First-principles data

Bi<sub>2</sub>LiPt (space group P-3m1) / r2SCAN meta-GGA / mean net atomic charge of Li from Bader analysis 0.87 e / mean net atomic charge of Pt from Bader analysis -1.06 e / mean net atomic charge of Bi from Bader analysis 0.10 e
Np<sub>2</sub>Rb<sub>3</sub>Se<sub>6</sub>Zr (space group C2/m) / r2SCAN+rVV10 / avg. Bader vol. (Rb) 28.0 Å3 / avg. Bader vol. (Np) 22.4 Å3 / avg. Bader vol. (Zr) 15.5 Å3 / avg. Bader vol. (Se) 36.4 Å3
O<sub>6</sub>RbTaU (space group Imma) / r2SCAN meta-GGA / theoretical bandgap 2.03 eV
Ca<sub>6</sub>Mg<sub>5</sub>Sr (space group Cmmm) / r2SCAN meta-GGA / shear modulus of elasticity 11.3 GPa / Young's modulus 29.0 GPa / Poisson coefficient 0.29 / ρ 1.84 g/cc / bulk modulus B 22.7 GPa / universal anisotropy index A^U 6.4